First-principles data

1. Au1 Ca2 Ge2 (C2/m): r2SCAN meta-GGA unscreened plasma energy of free electrons 3.21 eV, least unscreened plasma energy over polarisations 2.15 eV, lowest plasmon 13.19 eV, sunlight absorbed by an opaque piece 55 %, daylight through a 10 nm film 27 %, width of hyperbolic range 0.12 eV
2. Ca3AgGa3Si2 (P-62m): r2SCAN meta-GGA unscreened plasma energy of free electrons 3.19 eV, least unscreened plasma energy over polarisations 3.11 eV, lowest plasmon 13.59 eV, sunlight absorbed by an opaque piece 43 %, daylight through a 10 nm film 14 %, width of hyperbolic range 0.00 eV
3. Mn2 Rh1 Ta3 (P4/mmm): r2SCAN meta-GGA unscreened plasma energy of free electrons 3.67 eV, least unscreened plasma energy over polarisations 2.30 eV, lowest plasmon 16.71 eV, sunlight absorbed by an opaque piece 42 %, daylight through a 10 nm film 16 %, width of hyperbolic range 0.00 eV
4. Au2 Mg3 Sc2 Zn1 (P-4m2): r2SCAN meta-GGA unscreened plasma energy of free electrons 4.13 eV, least unscreened plasma energy over polarisations 3.74 eV, lowest plasmon 12.25 eV, plasmonic quality −ε1/ε2 at 633 nm 0.33, sunlight absorbed by an opaque piece 42 %, daylight through a 10 nm film 41 %
5. Hg1 Tl1 (Pm-3m): r2SCAN meta-GGA unscreened plasma energy of free electrons 8.20 eV, lowest plasmon 2.41 eV, width of clear window above plasmon 0.00 eV, plasmonic quality −ε1/ε2 at 633 nm 2.2, sunlight absorbed by an opaque piece 24 %, daylight through a 10 nm film 61 %
6. Pd2 Sr1 Ti1 (P4/mmm): r2SCAN meta-GGA unscreened plasma energy of free electrons 3.80 eV, least unscreened plasma energy over polarisations 2.58 eV, lowest plasmon 10.45 eV, plasmonic quality −ε1/ε2 at 633 nm 0.49, sunlight absorbed by an opaque piece 43 %, daylight through a 10 nm film 38 %
7. Pd1 Pt2 Y2 (P4/mbm): r2SCAN meta-GGA unscreened plasma energy of free electrons 4.11 eV, lowest plasmon 10.49 eV, sunlight absorbed by an opaque piece 43 %, daylight through a 10 nm film 27 %, width of hyperbolic range 0.00 eV, mean interband ε2 from 800 to 2500 nm 32
8. F1 P1 Rh1 Sr1 (P4/nmm): r2SCAN meta-GGA unscreened plasma energy of free electrons 3.46 eV, least unscreened plasma energy over polarisations 0.11 eV, lowest plasmon 13.93 eV, sunlight absorbed by an opaque piece 63 %, daylight through a 10 nm film 48 %, width of hyperbolic range 0.51 eV
9. Cu2 In2 Pd3 (C2/m): r2SCAN meta-GGA unscreened plasma energy of free electrons 7.24 eV, least unscreened plasma energy over polarisations 6.56 eV, plasmonic quality −ε1/ε2 at 633 nm 0.91, sunlight absorbed by an opaque piece 29 %, daylight through a 10 nm film 42 %, width of hyperbolic range 0.00 eV
10. NiRh5In6 (P2/m): r2SCAN meta-GGA unscreened plasma energy of free electrons 5.03 eV, least unscreened plasma energy over polarisations 4.29 eV, lowest plasmon 11.80 eV, plasmonic quality −ε1/ε2 at 633 nm 0.08, sunlight absorbed by an opaque piece 44 %, daylight through a 10 nm film 34 %
11. Au2 La1 Sn2 (P21/m): r2SCAN meta-GGA unscreened plasma energy of free electrons 3.86 eV, least unscreened plasma energy over polarisations 3.55 eV, lowest plasmon 11.84 eV, sunlight absorbed by an opaque piece 41 %, daylight through a 10 nm film 21 %, width of hyperbolic range 0.00 eV
12. Pt1 Sr2 (Pnnm): r2SCAN meta-GGA unscreened plasma energy of free electrons 1.60 eV, least unscreened plasma energy over polarisations 1.52 eV, lowest plasmon 7.02 eV, plasmonic quality −ε1/ε2 at 633 nm 0.63, sunlight absorbed by an opaque piece 50 %, daylight through a 10 nm film 50 %
13. Ca1 Ir9 Y2 (R-3m): r2SCAN meta-GGA unscreened plasma energy of free electrons 3.13 eV, least unscreened plasma energy over polarisations 3.04 eV, lowest plasmon 14.55 eV, plasmonic quality −ε1/ε2 at 633 nm 0.29, sunlight absorbed by an opaque piece 35 %, daylight through a 10 nm film 16 %
14. Cu3 Sn1 (P63/mmc): r2SCAN meta-GGA unscreened plasma energy of free electrons 7.35 eV, lowest plasmon 14.66 eV, plasmonic quality −ε1/ε2 at 633 nm 0.09, sunlight absorbed by an opaque piece 30 %, daylight through a 10 nm film 19 %, width of hyperbolic range 0.00 eV
15. Ag5ZnAl6 (Cmmm): r2SCAN meta-GGA unscreened plasma energy of free electrons 7.87 eV, least unscreened plasma energy over polarisations 7.72 eV, lowest plasmon 14.53 eV, plasmonic quality −ε1/ε2 at 633 nm 2.1, sunlight absorbed by an opaque piece 16 %, daylight through a 10 nm film 27 %
16. Ru2 Si1 Zr1 (Cmcm): r2SCAN meta-GGA unscreened plasma energy of free electrons 3.06 eV, lowest plasmon 21.33 eV, sunlight absorbed by an opaque piece 47 %, daylight through a 10 nm film 17 %, width of hyperbolic range 0.00 eV, mean interband ε2 from 800 to 2500 nm 24